Relaxed structures from a DFT study of these cases:
- cleavage on the (111) plane of InAs (F-43m)
- the (111) surface of InAs (F-43m)

They can include metastable forms, forms that only their symmetry keeps from distorting, and reference structures, such as a clean host or a free molecule. Many lattices were held, and may come from another functional. Learned potentials proposed many of the starting structures, and made any amorphous part.

A slab (6 As and 6 In atoms), relaxed in r2SCAN with the first 4 atoms held:
12
Lattice="4.3204 0 0 2.1602 3.7416 0 0 0 31" pbc="T T F"
As 4.32 2.494 13.305
In 0 0 14.187
As 0 0 16.833
In 2.16 1.247 17.715
As 0 0 6.219
In 2.16 1.247 7.077
As 2.16 1.247 9.78
In 4.32 2.494 10.631
As 2.16 1.247 20.391
In 4.32 2.494 21.25
As 4.32 2.494 23.949
In 0 0 24.783

A slab (6 As and 6 In atoms, net moment 1.3 μB), relaxed in r2SCAN with the first 4 atoms held:
12
Lattice="4.3204 0 0 2.1602 3.7416 0 0 0 31" pbc="T T F"
As 4.32 2.494 13.305
In 0 0 14.187
As 0 0 16.833
In 2.16 1.247 17.715
As 6.463 3.739 6.262
In 2.142 1.244 7.083
As 2.159 1.241 9.776
In 4.319 2.488 10.639
As 2.166 1.263 20.381
In 4.327 2.511 21.244
As 4.345 2.513 23.927
In 0.026 0.018 24.776

A slab (24 As and 24 In atoms, net moment 5.2 μB), relaxed in r2SCAN with the first 16 atoms held:
48
Lattice="8.6408 0 0 4.3204 7.4832 0 0 0 31" pbc="T T F"
As 4.32 2.494 13.305
As 8.641 2.494 13.305
As 6.481 6.236 13.305
As 10.801 6.236 13.305
In 0 0 14.187
In 4.32 0 14.187
In 2.16 3.742 14.187
In 6.481 3.742 14.187
As 0 0 16.833
As 4.32 0 16.833
As 2.16 3.742 16.833
As 6.481 3.742 16.833
In 2.16 1.247 17.715
In 6.481 1.247 17.715
In 4.32 4.989 17.715
In 8.641 4.989 17.715
As 0 0 6.272
As 4.32 0 6.272
As 2.16 3.742 6.272
As 6.481 3.742 6.272
In 2.16 1.247 7.081
In 6.481 1.247 7.081
In 4.32 4.989 7.081
In 8.641 4.989 7.081
As 2.16 1.247 9.776
As 6.481 1.247 9.776
As 4.32 4.989 9.776
As 8.641 4.989 9.776
In 4.32 2.494 10.638
In 8.641 2.494 10.638
In 6.481 6.236 10.638
In 10.801 6.236 10.638
As 2.16 1.247 20.383
As 6.481 1.247 20.383
As 4.32 4.989 20.383
As 8.641 4.989 20.383
In 4.32 2.494 21.246
In 8.641 2.494 21.246
In 6.481 6.236 21.246
In 10.801 6.236 21.246
As 4.32 2.494 23.93
As 8.641 2.494 23.93
As 6.481 6.236 23.93
As 10.801 6.236 23.93
In 0 0 24.777
In 4.32 0 24.777
In 2.16 3.742 24.777
In 6.481 3.742 24.777

A slab (12 As and 12 In atoms, net moment 2.6 μB), relaxed in r2SCAN with the first 8 atoms held:
24
Lattice="4.3204 0 0 0 7.4832 0 0 0 31" pbc="T T F"
As 0 2.494 13.305
As 2.16 6.236 13.305
In 0 0 14.187
In 2.16 3.742 14.187
As 0 0 16.833
As 2.16 3.742 16.833
In 2.16 1.247 17.715
In 0 4.989 17.715
As 0 0.012 6.263
As 2.16 3.753 6.263
In 2.16 1.258 7.076
In 0 5 7.076
As 2.16 1.251 9.772
As 0 4.992 9.772
In 0 2.498 10.637
In 2.16 6.239 10.637
As 2.16 1.247 20.381
As 0 4.988 20.381
In 0 2.494 21.246
In 2.16 6.235 21.246
As 0 2.495 23.927
As 2.16 6.236 23.927
In 0 0 24.78
In 2.16 3.742 24.78

A slab (12 As and 12 In atoms), relaxed in r2SCAN with the first 4 atoms held:
24
Lattice="4.3204 0 0 0 7.4832 0 0 0 34.5" pbc="T T F"
As 4.315 0 16.833
As 2.154 3.742 16.833
In 2.154 1.247 17.715
In 4.315 4.989 17.715
As 2.154 0.776 7.279
In 4.315 6.808 7.779
As 2.154 1.101 9.741
As 4.315 5.023 9.724
In 4.315 2.458 10.521
In 2.154 6.115 10.832
As 4.315 2.502 13.192
As 2.154 6.232 13.409
In 4.315 0.039 14.217
In 2.154 3.704 14.2
As 2.154 1.225 20.334
As 4.315 5.021 20.348
In 4.315 2.506 21.159
In 2.154 6.233 21.324
As 4.315 2.47 23.753
As 2.154 6.192 23.983
In 2.154 3.64 24.798
In 4.315 7.46 24.856
In 4.315 1.815 27.014
As 2.154 3.267 27.454

A slab (24 As and 24 In atoms), relaxed in r2SCAN with the first 16 atoms held:
48
Lattice="8.6408 0 0 4.3204 7.4832 0 0 0 31" pbc="T T F"
As 4.32 2.494 13.305
As 8.641 2.494 13.305
As 6.48 6.236 13.305
As 10.801 6.236 13.305
In 0 0 14.187
In 4.32 0 14.187
In 2.16 3.742 14.187
In 6.48 3.742 14.187
As 0 0 16.833
As 4.32 0 16.833
As 2.16 3.742 16.833
As 6.48 3.742 16.833
In 2.16 1.247 17.715
In 6.48 1.247 17.715
In 4.32 4.989 17.715
In 8.641 4.989 17.715
As 2.16 2.122 5.514
As 6.481 2.122 5.514
In 4.32 3.365 6.36
In 8.641 3.368 6.356
In 2.16 0.089 7.233
In 6.48 0.089 7.233
As 4.32 5.888 7.381
As 8.641 5.889 7.381
As 2.16 1.189 9.688
As 6.48 1.189 9.688
As 8.641 5.049 9.745
As 4.32 5.052 9.745
In 4.32 2.428 10.589
In 8.641 2.427 10.591
In 6.481 6.272 10.713
In 10.8 6.272 10.713
As 2.17 1.254 20.372
As 6.47 1.254 20.372
As 4.32 4.98 20.372
As 8.641 4.992 20.4
In 8.641 2.478 21.226
In 6.463 6.247 21.232
In 10.818 6.247 21.232
In 4.32 2.498 21.255
As 8.641 2.247 23.939
As 6.269 6.354 23.944
As 11.013 6.354 23.944
As 4.32 2.489 23.987
In 6.6 3.806 24.146
In 10.681 3.806 24.146
In 8.641 7.339 24.154
In 0 0 25.819

A slab (24 As and 24 In atoms), relaxed in r2SCAN with the first 12 atoms held:
48
Lattice="8.6408 0 0 4.3204 7.4832 0 0 0 33.7" pbc="T T F"
As 0 0 15.951
As 4.321 0 15.951
As 2.16 3.741 15.951
As 6.481 3.741 15.951
In 2.16 1.247 16.833
In 6.481 1.247 16.833
In 4.321 4.988 16.833
In 8.641 4.988 16.833
As 2.16 1.247 19.479
As 6.481 1.247 19.479
As 4.321 4.988 19.479
As 8.641 4.988 19.479
In 4.324 7.482 7.568
As 8.646 4.998 8.628
As 2.034 1.179 8.927
As 6.614 1.18 8.925
As 4.325 5.142 8.934
In 4.323 2.497 9.38
In 8.644 2.69 9.879
In 6.649 6.149 9.882
In 10.642 6.151 9.884
As 4.323 2.497 12.194
As 8.643 2.509 12.502
As 6.492 6.234 12.504
As 10.794 6.233 12.506
In 0.002 0.004 13.304
In 4.323 0.058 13.298
In 2.21 3.716 13.297
In 6.436 3.718 13.296
In 4.321 2.494 20.353
In 8.641 2.491 20.352
In 6.479 6.236 20.353
In 10.804 6.237 20.381
As 4.312 2.486 22.994
As 8.645 2.486 22.994
As 6.478 6.237 22.994
As 10.796 6.229 23.031
In 0.012 0.003 23.933
In 4.3 0.004 23.936
In 2.158 3.716 23.938
In 6.478 3.735 23.857
As 0.277 0.154 26.611
As 4.039 0.155 26.615
As 2.158 3.413 26.616
As 6.478 3.735 26.551
In 6.478 1.045 26.686
In 4.15 5.08 26.686
In 8.807 5.081 26.686
